Relaxed structures from a DFT study of interstitial F at the I2 stacking fault on (0001) in Hf (P63/mmc)

They can include metastable forms and reference structures, such as a clean host or a free molecule. Learned potentials proposed many of the starting structures, and made any amorphous part.

A guest at one site (FHf120), relaxed in r2SCAN:
121
Lattice="9.5955 -5.54 0 0 11.08 0 -1.5993 -0.9233 25.3368" pbc="T T T"
Hf 6.398 -3.693 2.466
Hf 1.6 -0.923 2.467
Hf 4.798 -0.923 2.468
Hf 7.998 -0.923 2.466
Hf 0.001 1.847 2.467
Hf 3.199 1.847 2.467
Hf 6.397 1.847 2.466
Hf 1.6 4.617 2.468
Hf 4.798 4.617 2.466
Hf 7.997 4.617 2.467
Hf 0.001 7.388 2.466
Hf 3.199 7.388 2.466
Hf 4.797 -2.777 4.977
Hf 7.991 -2.768 4.981
Hf -0.003 -0.002 4.982
Hf 3.199 -0.001 4.983
Hf 6.402 0.001 4.977
Hf 1.599 2.771 4.983
Hf 4.799 2.771 4.981
Hf 7.994 2.764 4.977
Hf -0.006 5.543 4.977
Hf 3.202 5.544 4.977
Hf 6.391 5.541 4.977
Hf 1.598 8.305 4.981
Hf 6.402 -3.703 7.517
Hf 1.6 -0.935 7.503
Hf 4.83 -0.942 7.501
Hf 8.007 -0.923 7.517
Hf 6.393 1.837 7.517
Hf -0.01 1.853 7.503
Hf 3.209 1.853 7.503
Hf 4.788 4.618 7.517
Hf 7.964 4.598 7.501
Hf 1.6 4.654 7.501
Hf -0.005 7.396 7.517
Hf 3.204 7.396 7.517
Hf -0.117 -0.067 10.01
Hf 3.312 -0.067 10.01
Hf 1.598 2.902 10.01
Hf 4.821 -2.782 10.064
Hf 7.985 -2.766 10.066
Hf 6.418 -0.016 10.065
Hf 4.806 2.775 10.065
Hf 7.971 2.758 10.065
Hf 6.374 5.524 10.065
Hf 0.001 5.566 10.064
Hf 3.195 5.566 10.065
Hf 1.597 8.298 10.066
F 1.598 0.923 10.731
Hf 6.402 -1.848 12.647
Hf 6.394 3.692 12.647
Hf 1.6 6.469 12.647
Hf 7.979 -4.62 12.656
Hf 3.212 -1.86 12.656
Hf 4.816 0.92 12.656
Hf 7.997 0.924 12.655
Hf -0.004 3.712 12.656
Hf 3.205 3.711 12.656
Hf 4.799 6.464 12.655
Hf -0.011 9.22 12.656
Hf 1.6 0.924 12.835
Hf 6.389 -3.693 15.194
Hf 1.598 -0.96 15.226
Hf 4.792 -0.92 15.195
Hf 7.992 -0.918 15.194
Hf 6.403 1.847 15.194
Hf -0.032 1.864 15.226
Hf 3.23 1.865 15.225
Hf 1.599 4.61 15.195
Hf 4.801 4.622 15.194
Hf 8 4.619 15.195
Hf -0.004 7.38 15.194
Hf 3.201 7.38 15.194
Hf 7.99 -4.619 17.736
Hf 3.205 -1.851 17.736
Hf 6.401 -1.848 17.725
Hf 1.6 0.924 17.737
Hf 4.805 0.921 17.735
Hf 7.997 0.924 17.736
Hf 0 3.701 17.736
Hf 3.2 3.701 17.735
Hf 6.395 3.692 17.725
Hf 1.6 6.467 17.725
Hf 4.798 6.464 17.736
Hf -0.005 9.229 17.736
Hf 6.394 -3.691 20.245
Hf 1.598 -0.923 20.246
Hf 4.799 -0.925 20.245
Hf 7.992 -0.924 20.245
Hf 0 1.845 20.246
Hf 3.197 1.846 20.246
Hf 6.397 1.849 20.245
Hf 1.598 4.618 20.245
Hf 4.8 4.616 20.245
Hf 7.993 4.615 20.245
Hf 0 7.383 20.245
Hf 3.196 7.384 20.245
Hf 7.997 -4.616 22.767
Hf 3.199 -1.846 22.767
Hf 6.398 -1.846 22.768
Hf 1.6 0.924 22.771
Hf 4.799 0.924 22.767
Hf 7.997 0.923 22.768
Hf 0.001 3.694 22.767
Hf 3.2 3.694 22.767
Hf 6.398 3.694 22.768
Hf 1.6 6.464 22.768
Hf 4.798 6.464 22.768
Hf 0 9.233 22.767
Hf 6.396 -3.694 25.282
Hf 1.598 -0.924 25.282
Hf 4.796 -0.924 25.281
Hf 7.995 -0.924 25.281
Hf -0.001 1.846 25.282
Hf 3.198 1.846 25.282
Hf 6.396 1.846 25.281
Hf 1.598 4.615 25.281
Hf 4.797 4.616 25.281
Hf 7.996 4.616 25.282
Hf -0.001 7.386 25.282
Hf 3.198 7.386 25.281

A guest at one site (FHf120), relaxed in r2SCAN:
121
Lattice="9.5955 -5.54 0 0 11.08 0 -1.5993 -0.9233 25.3368" pbc="T T T"
Hf 3.2 1.847 2.447
Hf 6.398 -3.693 2.465
Hf 1.594 -0.927 2.463
Hf 4.806 -0.927 2.462
Hf 8.002 -0.926 2.47
Hf -0.005 1.843 2.463
Hf 6.405 1.843 2.463
Hf 1.6 4.625 2.462
Hf 4.799 4.625 2.463
Hf 7.993 4.614 2.47
Hf 0.001 7.387 2.465
Hf 3.2 7.392 2.47
Hf 4.797 -2.781 4.99
Hf 7.987 -2.766 4.99
Hf -0.002 -0.001 4.988
Hf 3.198 -0.023 4.953
Hf 6.397 -0.001 4.988
Hf 1.58 2.78 4.953
Hf 4.816 2.78 4.954
Hf 8.004 2.774 4.99
Hf -0.009 5.544 4.99
Hf 3.198 5.54 4.988
Hf 6.405 5.544 4.99
Hf 1.598 8.299 4.99
Hf 3.198 1.846 7.364
Hf 6.398 -3.693 7.522
Hf 1.598 -0.94 7.514
Hf 4.8 -0.939 7.513
Hf 7.996 -0.923 7.532
Hf -0.014 1.853 7.514
Hf 6.414 1.853 7.513
Hf 1.587 4.626 7.513
Hf 4.812 4.627 7.513
Hf 7.998 4.617 7.532
Hf 0.001 7.387 7.522
Hf 3.199 7.385 7.532
F 3.199 1.846 9.471
Hf 4.797 -2.797 10.091
Hf 7.974 -2.758 10.091
Hf 3.198 -0.154 10.125
Hf -0.004 -0.003 10.085
Hf 6.4 -0.003 10.084
Hf 1.466 2.846 10.125
Hf 4.931 2.846 10.125
Hf 8.018 2.782 10.09
Hf 3.198 5.543 10.084
Hf -0.023 5.552 10.091
Hf 6.419 5.552 10.09
Hf 1.599 8.284 10.091
Hf 8.007 -4.605 12.656
Hf 3.2 -1.878 12.669
Hf 6.384 -1.844 12.657
Hf 1.588 0.916 12.679
Hf 4.811 0.917 12.679
Hf 7.988 0.935 12.656
Hf -0.026 3.709 12.669
Hf 3.2 3.707 12.679
Hf 6.427 3.71 12.668
Hf 4.804 6.449 12.656
Hf 1.595 6.45 12.657
Hf 0.016 9.235 12.656
Hf 6.397 -3.694 15.198
Hf 1.601 -0.928 15.206
Hf 4.795 -0.928 15.207
Hf 7.988 -0.919 15.2
Hf -0.003 1.85 15.206
Hf 3.198 1.846 15.206
Hf 6.398 1.851 15.207
Hf 1.595 4.616 15.207
Hf 4.803 4.615 15.207
Hf 8.004 4.62 15.2
Hf 0 7.386 15.198
Hf 3.198 7.376 15.2
Hf 7.996 -4.617 17.73
Hf 3.2 -1.848 17.73
Hf 6.4 -1.848 17.73
Hf 1.601 0.924 17.735
Hf 4.799 0.924 17.736
Hf 7.999 0.923 17.729
Hf 0 3.694 17.73
Hf 3.2 3.693 17.736
Hf 6.401 3.695 17.73
Hf 1.6 6.466 17.73
Hf 4.799 6.465 17.729
Hf 0 9.232 17.73
Hf 6.396 -3.694 20.244
Hf 1.598 -0.926 20.244
Hf 4.797 -0.925 20.244
Hf 7.995 -0.924 20.245
Hf -0.002 1.846 20.244
Hf 3.198 1.846 20.246
Hf 6.397 1.846 20.244
Hf 1.598 4.616 20.244
Hf 4.798 4.616 20.244
Hf 7.996 4.616 20.246
Hf -0.001 7.386 20.244
Hf 3.198 7.385 20.245
Hf 7.997 -4.617 22.766
Hf 3.2 -1.846 22.766
Hf 6.399 -1.847 22.766
Hf 1.6 0.923 22.764
Hf 4.8 0.923 22.768
Hf 7.998 0.924 22.766
Hf 0.002 3.694 22.766
Hf 3.2 3.695 22.768
Hf 6.398 3.693 22.766
Hf 1.6 6.464 22.766
Hf 4.799 6.464 22.766
Hf 0.001 9.233 22.766
Hf 6.395 -3.693 25.28
Hf 1.599 -0.926 25.278
Hf 4.798 -0.925 25.281
Hf 7.994 -0.923 25.28
Hf -0.002 1.847 25.278
Hf 3.2 1.847 25.278
Hf 6.399 1.847 25.281
Hf 1.599 4.617 25.281
Hf 4.799 4.618 25.281
Hf 7.996 4.616 25.281
Hf -0.001 7.384 25.28
Hf 3.198 7.384 25.28

A guest at one site (FHf120), relaxed in r2SCAN:
121
Lattice="9.5955 -5.54 0 0 11.08 0 -1.5993 -0.9233 25.3368" pbc="T T T"
Hf 6.395 -3.693 2.462
Hf 1.6 -0.922 2.463
Hf 4.798 -0.922 2.466
Hf 7.996 -0.92 2.462
Hf 0.002 1.846 2.463
Hf 3.198 1.846 2.463
Hf 6.402 1.847 2.462
Hf 1.601 4.616 2.466
Hf 4.801 4.62 2.462
Hf 7.998 4.618 2.467
Hf -0.001 7.384 2.462
Hf 3.201 7.384 2.462
Hf 4.793 -2.775 4.986
Hf 7.974 -2.759 4.976
Hf -0.008 -0.005 5.007
Hf 3.204 -0.005 5.007
Hf 6.398 0.005 4.986
Hf 1.599 2.777 5.007
Hf 4.818 2.781 4.976
Hf 7.999 2.765 4.986
Hf -0.006 5.537 4.986
Hf 3.204 5.538 4.986
Hf 6.394 5.545 4.986
Hf 1.598 8.285 4.976
Hf 6.4 -3.687 7.517
Hf 1.6 -0.987 7.464
Hf 4.806 -0.927 7.514
Hf 7.993 -0.928 7.517
Hf -0.054 1.879 7.464
Hf 3.255 1.879 7.465
Hf 6.396 1.854 7.517
Hf 1.6 4.625 7.514
Hf 4.804 4.612 7.517
Hf 7.991 4.613 7.513
Hf 0.007 7.385 7.517
Hf 3.193 7.385 7.517
F 1.599 0.923 8.737
Hf 4.802 -2.765 10.084
Hf 8.003 -2.775 10.086
Hf 6.394 -0.008 10.084
Hf 4.788 2.764 10.086
Hf 7.991 2.775 10.084
Hf 0.007 5.541 10.084
Hf 3.191 5.541 10.084
Hf 6.399 5.532 10.084
Hf 1.598 8.318 10.086
Hf -0.08 -0.047 10.153
Hf 3.278 -0.047 10.154
Hf 1.599 2.862 10.154
Hf 7.999 -4.623 12.65
Hf 3.203 -1.842 12.65
Hf 6.394 -1.845 12.639
Hf 4.796 0.917 12.65
Hf 0.006 3.694 12.65
Hf 3.193 3.694 12.65
Hf 6.401 3.695 12.64
Hf 1.599 6.46 12.639
Hf -0.003 9.238 12.65
Hf 1.6 0.923 12.652
Hf 7.997 0.923 12.653
Hf 4.799 6.463 12.653
Hf 6.392 -3.689 15.197
Hf 1.598 -0.92 15.193
Hf 4.802 -0.927 15.195
Hf 7.988 -0.923 15.197
Hf 0.003 1.843 15.193
Hf 3.194 1.844 15.193
Hf 6.4 1.851 15.198
Hf 1.598 4.621 15.195
Hf 4.803 4.616 15.198
Hf 7.99 4.613 15.194
Hf 0.002 7.38 15.197
Hf 3.195 7.379 15.197
Hf 7.996 -4.616 17.721
Hf 3.199 -1.848 17.721
Hf 6.398 -1.847 17.726
Hf 1.6 0.923 17.724
Hf 4.8 0.924 17.721
Hf 7.997 0.923 17.725
Hf 0 3.694 17.721
Hf 3.2 3.694 17.721
Hf 6.398 3.694 17.727
Hf 1.6 6.463 17.726
Hf 4.799 6.463 17.725
Hf 0 9.232 17.721
Hf 6.397 -3.696 20.241
Hf 1.598 -0.926 20.239
Hf 4.795 -0.923 20.24
Hf 7.997 -0.924 20.241
Hf -0.002 1.846 20.239
Hf 3.198 1.846 20.239
Hf 6.395 1.844 20.242
Hf 1.598 4.614 20.24
Hf 4.795 4.616 20.242
Hf 7.997 4.617 20.24
Hf -0.002 7.387 20.241
Hf 3.199 7.387 20.241
Hf 7.998 -4.617 22.762
Hf 3.198 -1.846 22.763
Hf 6.397 -1.846 22.762
Hf 1.599 0.923 22.759
Hf 4.798 0.923 22.763
Hf 7.997 0.923 22.763
Hf 0.001 3.692 22.763
Hf 3.199 3.693 22.763
Hf 6.399 3.694 22.762
Hf 1.6 6.463 22.762
Hf 4.799 6.464 22.763
Hf 0.001 9.234 22.762
Hf 6.398 -3.694 25.28
Hf 1.598 -0.923 25.284
Hf 4.796 -0.925 25.28
Hf 7.997 -0.925 25.279
Hf 0 1.845 25.284
Hf 3.196 1.845 25.28
Hf 6.396 1.848 25.279
Hf 1.597 4.615 25.28
Hf 4.799 4.615 25.279
Hf 7.996 4.616 25.284
Hf 0 7.387 25.28
Hf 3.197 7.387 25.279

A guest at one site (FHf120), relaxed in r2SCAN:
121
Lattice="9.5955 -5.54 0 0 11.08 0 -1.5993 -0.9233 25.3368" pbc="T T T"
Hf 6.398 -3.693 2.476
Hf 1.599 -0.924 2.475
Hf 4.799 -0.924 2.475
Hf 7.998 -0.923 2.471
Hf 0 1.847 2.475
Hf 3.2 1.847 2.475
Hf 6.399 1.846 2.475
Hf 1.6 4.617 2.475
Hf 4.799 4.618 2.475
Hf 7.997 4.617 2.47
Hf 0.001 7.387 2.476
Hf 3.2 7.387 2.471
Hf 4.796 -2.771 4.989
Hf 7.995 -2.769 4.989
Hf -0.003 -0.002 4.987
Hf 3.197 0 4.988
Hf 6.397 -0.002 4.988
Hf 1.599 2.768 4.988
Hf 4.796 2.768 4.988
Hf 7.995 2.771 4.988
Hf -0.002 5.538 4.989
Hf 3.197 5.54 4.988
Hf 6.398 5.538 4.988
Hf 1.6 8.308 4.989
Hf 6.397 -3.694 7.519
Hf 1.6 -0.923 7.522
Hf 4.796 -0.922 7.52
Hf 7.997 -0.923 7.519
Hf 0.001 1.846 7.522
Hf 3.198 1.846 7.522
Hf 6.399 1.846 7.519
Hf 1.6 4.614 7.52
Hf 4.798 4.618 7.519
Hf 7.999 4.618 7.52
Hf 0 7.386 7.519
Hf 3.2 7.387 7.519
Hf 4.805 -2.774 10.056
Hf 7.991 -2.769 10.061
Hf 0.01 0.005 10.068
Hf 3.187 0.006 10.069
Hf 6.402 -0.006 10.056
Hf 1.599 2.756 10.069
Hf 4.802 2.772 10.06
Hf 7.988 2.766 10.056
Hf 0 5.547 10.056
Hf 3.197 5.547 10.056
Hf 6.39 5.534 10.056
Hf 1.598 8.304 10.061
Hf 7.982 -4.605 12.623
Hf 3.197 -1.865 12.622
Hf 6.395 -1.845 12.645
Hf 1.599 0.923 12.621
Hf 4.815 0.935 12.621
Hf 7.997 0.923 12.598
Hf -0.016 3.701 12.622
Hf 3.217 3.702 12.621
Hf 6.4 3.695 12.645
Hf 1.6 6.46 12.645
Hf 4.799 6.463 12.598
Hf 0.003 9.215 12.623
F 1.6 0.923 14.895
Hf 6.344 -3.701 15.177
Hf 1.597 -1.174 15.196
Hf 4.772 -0.909 15.17
Hf 7.976 -0.876 15.177
Hf 6.448 1.839 15.177
Hf -0.218 1.969 15.196
Hf 3.416 1.972 15.194
Hf 1.599 4.587 15.17
Hf 8.02 4.63 15.172
Hf 4.817 4.664 15.177
Hf -0.033 7.344 15.177
Hf 3.229 7.345 15.177
Hf 7.989 -4.615 17.728
Hf 3.201 -1.854 17.728
Hf 6.396 -1.846 17.702
Hf 4.806 0.926 17.728
Hf 7.997 0.923 17.745
Hf -0.005 3.699 17.728
Hf 3.205 3.699 17.728
Hf 6.4 3.694 17.702
Hf 1.6 6.461 17.702
Hf 4.798 6.463 17.745
Hf -0.001 9.226 17.728
Hf 1.6 0.923 17.826
Hf 6.394 -3.68 20.245
Hf 4.806 -0.929 20.236
Hf 7.982 -0.93 20.245
Hf 6.397 1.86 20.245
Hf 1.599 4.626 20.236
Hf 4.81 4.61 20.245
Hf 7.986 4.61 20.236
Hf 0.011 7.377 20.245
Hf 3.186 7.377 20.245
Hf 1.598 -0.917 20.251
Hf 0.005 1.842 20.251
Hf 3.192 1.842 20.25
Hf 7.995 -4.618 22.765
Hf 3.201 -1.848 22.766
Hf 6.399 -1.847 22.773
Hf 1.6 0.923 22.802
Hf 4.801 0.922 22.765
Hf 7.997 0.923 22.769
Hf 0.001 3.696 22.766
Hf 3.199 3.696 22.765
Hf 6.396 3.692 22.773
Hf 1.6 6.465 22.773
Hf 4.799 6.463 22.769
Hf -0.002 9.232 22.765
Hf 3.202 -3.693 25.286
Hf 6.395 -3.699 25.286
Hf -1.596 -0.922 25.282
Hf 1.598 -0.931 25.286
Hf 4.793 -0.921 25.283
Hf -0.007 1.849 25.286
Hf 3.204 1.85 25.285
Hf 6.397 1.84 25.286
Hf -1.597 4.619 25.286
Hf 1.599 4.61 25.283
Hf 4.793 4.619 25.286
Hf -0.005 7.387 25.286

A guest at one site (FHf120), relaxed in r2SCAN:
121
Lattice="9.5955 -5.54 0 0 11.08 0 -1.5993 -0.9233 25.3368" pbc="T T T"
Hf 3.258 -0.036 0.019
Hf 1.598 2.84 0.019
Hf 9.533 5.504 0.019
Hf 6.401 -3.698 2.48
Hf 1.6 -0.931 2.469
Hf 4.821 -0.935 2.494
Hf 8.004 -0.922 2.481
Hf 6.395 1.842 2.48
Hf -0.007 1.851 2.469
Hf 3.207 1.852 2.469
Hf 1.6 4.644 2.494
Hf 4.792 4.618 2.48
Hf 7.974 4.604 2.494
Hf -0.003 7.393 2.48
Hf 3.203 7.393 2.481
Hf 4.799 -2.774 5.007
Hf 7.997 -2.771 5.001
Hf 0 0 5.01
Hf 3.197 0 5.009
Hf 6.4 0 5.007
Hf 1.598 2.769 5.009
Hf 4.795 2.769 5.001
Hf 7.993 2.766 5.007
Hf -0.003 5.543 5.007
Hf 3.199 5.543 5.007
Hf 6.392 5.54 5.007
Hf 1.598 8.311 5.001
Hf 6.399 -3.693 7.532
Hf 1.6 -0.922 7.53
Hf 4.798 -0.922 7.532
Hf 7.997 -0.923 7.532
Hf 0.001 1.847 7.53
Hf 3.198 1.847 7.53
Hf 6.396 1.847 7.532
Hf 1.6 4.617 7.532
Hf 4.798 4.616 7.532
Hf 7.997 4.618 7.533
Hf 0.001 7.389 7.532
Hf 3.199 7.388 7.532
Hf 4.797 -2.77 10.075
Hf 7.996 -2.77 10.074
Hf 0 0 10.077
Hf 3.198 0 10.077
Hf 6.396 0 10.075
Hf 1.599 2.77 10.077
Hf 4.797 2.77 10.074
Hf 7.996 2.77 10.075
Hf 0 5.54 10.075
Hf 3.198 5.54 10.075
Hf 6.396 5.54 10.075
Hf 1.599 8.31 10.074
Hf 7.997 -4.616 12.633
Hf 3.199 -1.846 12.636
Hf 6.397 -1.846 12.635
Hf 1.599 0.924 12.634
Hf 4.798 0.924 12.635
Hf 7.997 0.924 12.635
Hf 0 3.694 12.636
Hf 3.199 3.694 12.635
Hf 6.397 3.694 12.636
Hf 1.599 6.464 12.635
Hf 4.798 6.464 12.635
Hf 0 9.234 12.633
Hf 6.397 -3.694 15.178
Hf 1.597 -0.923 15.18
Hf 4.796 -0.923 15.178
Hf 7.996 -0.924 15.178
Hf -0.001 1.846 15.18
Hf 3.197 1.846 15.177
Hf 6.397 1.847 15.178
Hf 1.598 4.615 15.178
Hf 4.798 4.617 15.178
Hf 7.996 4.617 15.18
Hf -0.001 7.387 15.178
Hf 3.197 7.387 15.178
Hf 7.998 -4.616 17.701
Hf 3.198 -1.845 17.709
Hf 6.396 -1.843 17.703
Hf 1.599 0.924 17.701
Hf 4.802 0.924 17.703
Hf 7.995 0.921 17.703
Hf 0.001 3.693 17.709
Hf 3.201 3.697 17.703
Hf 6.399 3.695 17.709
Hf 1.602 6.461 17.703
Hf 4.795 6.464 17.703
Hf 0.001 9.235 17.701
Hf 6.373 -3.681 20.217
Hf 1.606 -0.927 20.241
Hf 4.793 -0.918 20.23
Hf 7.992 -0.929 20.23
Hf 6.402 1.846 20.23
Hf -0.001 1.855 20.241
Hf 3.22 1.86 20.216
Hf 1.602 4.611 20.23
Hf 4.799 4.622 20.23
Hf 7.987 4.612 20.241
Hf -0.001 7.36 20.217
Hf 3.191 7.386 20.23
Hf 7.936 -4.58 22.691
Hf 1.661 0.96 22.691
Hf 0.001 9.163 22.691
Hf 3.199 -1.846 22.752
Hf 6.389 -1.847 22.751
Hf 4.802 0.932 22.752
Hf 8.002 0.917 22.751
Hf 0 3.694 22.752
Hf 3.208 3.693 22.752
Hf 6.398 3.694 22.752
Hf 1.595 6.457 22.751
Hf 4.795 6.472 22.751
F 0 0 24.023
Hf 3.207 -3.693 25.295
Hf 6.396 -3.693 25.295
Hf 4.8 -0.931 25.295
Hf 3.197 1.846 25.295
Hf 6.387 1.848 25.295
Hf -1.595 4.624 25.295
Hf 1.593 4.624 25.295
Hf 4.793 4.608 25.295
Hf -0.001 7.386 25.295

A guest at one site (FHf120), relaxed in r2SCAN:
121
Lattice="9.5955 -5.54 0 0 11.08 0 -1.5993 -0.9233 25.3368" pbc="T T T"
F 3.198 1.847 0.14
Hf 6.398 -3.693 2.51
Hf 1.593 -0.934 2.494
Hf 4.805 -0.934 2.494
Hf 7.997 -0.923 2.456
Hf -0.013 1.847 2.494
Hf 3.2 1.848 2.487
Hf 6.411 1.848 2.494
Hf 1.593 4.628 2.494
Hf 4.806 4.629 2.494
Hf 7.997 4.617 2.456
Hf 0.001 7.387 2.51
Hf 3.199 7.388 2.456
Hf 4.781 -2.78 5.005
Hf 7.994 -2.753 5.005
Hf -0.018 -0.01 5.002
Hf 3.197 0.022 5
Hf 6.413 -0.01 5.001
Hf 1.617 2.758 5
Hf 4.778 2.759 5
Hf 7.996 2.787 5.006
Hf -0.017 5.531 5.005
Hf 6.411 5.531 5.006
Hf 3.197 5.559 5.001
Hf 1.613 8.3 5.005
Hf 6.398 -3.693 7.535
Hf 1.599 -0.923 7.531
Hf 4.799 -0.923 7.531
Hf 7.999 -0.924 7.54
Hf 0 1.847 7.531
Hf 3.199 1.847 7.55
Hf 6.398 1.847 7.531
Hf 1.6 4.618 7.531
Hf 4.798 4.618 7.531
Hf 7.995 4.616 7.54
Hf 0 7.388 7.535
Hf 3.199 7.389 7.54
Hf 4.8 -2.767 10.077
Hf 7.996 -2.772 10.078
Hf 0.003 0.002 10.075
Hf 3.197 -0.002 10.075
Hf 6.394 0 10.076
Hf 1.597 2.77 10.075
Hf 4.801 2.772 10.075
Hf 7.993 2.768 10.078
Hf 0.004 5.541 10.077
Hf 3.197 5.537 10.076
Hf 6.393 5.539 10.078
Hf 1.597 8.311 10.078
Hf 7.996 -4.616 12.638
Hf 3.2 -1.846 12.638
Hf 6.399 -1.847 12.644
Hf 1.6 0.924 12.638
Hf 4.8 0.924 12.638
Hf 7.997 0.924 12.638
Hf 0.001 3.695 12.638
Hf 3.2 3.695 12.638
Hf 6.398 3.694 12.644
Hf 1.6 6.465 12.644
Hf 4.799 6.464 12.638
Hf 0.001 9.233 12.638
Hf 6.396 -3.7 15.181
Hf 1.599 -0.931 15.181
Hf 4.792 -0.92 15.183
Hf 8.002 -0.92 15.181
Hf 6.397 1.839 15.181
Hf -0.007 1.85 15.181
Hf 3.205 1.851 15.181
Hf 1.599 4.61 15.183
Hf 4.791 4.62 15.181
Hf 8.002 4.62 15.183
Hf -0.007 7.39 15.181
Hf 3.204 7.39 15.181
Hf 7.996 -4.617 17.718
Hf 3.201 -1.846 17.718
Hf 6.399 -1.846 17.708
Hf 1.6 0.924 17.681
Hf 4.8 0.923 17.718
Hf 7.997 0.924 17.714
Hf 0.002 3.695 17.718
Hf 3.199 3.695 17.718
Hf 6.397 3.694 17.708
Hf 1.601 6.465 17.708
Hf 4.799 6.464 17.714
Hf 0 9.234 17.718
Hf 6.395 -3.677 20.228
Hf 1.598 -0.908 20.227
Hf 4.809 -0.931 20.237
Hf 7.98 -0.932 20.228
Hf 0.012 1.838 20.227
Hf 3.183 1.838 20.227
Hf 6.397 1.863 20.227
Hf 1.598 4.631 20.237
Hf 4.812 4.608 20.227
Hf 7.983 4.609 20.237
Hf 0.013 7.377 20.228
Hf 3.183 7.377 20.228
Hf 7.988 -4.614 22.75
Hf 3.201 -1.854 22.75
Hf 1.599 0.923 22.676
Hf 4.807 0.925 22.749
Hf 7.996 0.924 22.731
Hf -0.005 3.699 22.75
Hf 3.205 3.7 22.749
Hf 4.798 6.464 22.731
Hf -0.002 9.225 22.75
Hf 6.395 -1.845 22.785
Hf 6.4 3.695 22.785
Hf 1.599 6.461 22.785
Hf 6.343 -3.71 25.286
Hf 1.596 -1.188 25.284
Hf -1.567 -0.905 25.293
Hf 4.762 -0.904 25.292
Hf 7.982 -0.87 25.285
Hf 6.449 1.83 25.286
Hf -0.231 1.977 25.284
Hf 3.427 1.979 25.283
Hf 1.598 4.576 25.292
Hf 4.809 4.67 25.286
Hf -0.042 7.348 25.286
Hf 3.237 7.348 25.285
